Calculated properties

Sc segregant at the Σ11 (113)[1-10] STGB in fcc Cu, Cu substitutional site, 2.2 Å off the boundary plane, 1 solute/0.85 nm² / r²SCAN (remark: this method missed its lab check) / energy of the segregated solute minus that of the solute on a substitutional site in bulk Cu: -0.07 eV